formula, system, theory, remark, result
amorphous Al2O3 with 7.2 OH/nm², "reaction [C2F3O2]* + MoO2Cl2 → Cl* + [C2F3O2]MoO2Cl* at a full inhibitor layer of CF3COOH (bound by CF3COOH + OH* → C2O2F3* + H2O; 3.6 per nm²), less one molecule per cell,, 1.11 nm² supercell, gas pressure 10 Pa", transition-state theory on rev-vdW-DF2//r²SCAN+rVV10, "not checked against measurements; in the adsorbed product the ligand only bridges to the surface; one patch of a glass that a learned potential made; the product can fall back, so it assumes a further step that takes 1 s; the slab has a lower form; with estimated vibrations", "log10 of the net rate per site in s⁻¹ at 250 °C, ignoring competing reactions -18.5; log10 of the net rate per site in s⁻¹ at 400 °C, ignoring competing reactions -17.6; log10 of the net rate per site in s⁻¹ at 550 °C, ignoring competing reactions -17.0"
vacuum-separated HfO2 (100) slab containing 8 cation planes and constructed from the tetragonal structure (space group P42/nmc), "4 adsorbed H2O per face per 37 Å² surface unit cell, indices based on a 3.6 × 3.6 × 5.2 Å unit cell", r²SCAN+rVV10, not checked against measurements; it may have no barrier to the lower form; some molecules are loosely bound and turn easily; sensitive to the arrangement of H; only metastable, "effective coordination number in cation layer 7, counted from the surface with the higher vacuum level 7.1; effective coordination number in cation layer 8, counted from the surface with the higher vacuum level 6.3"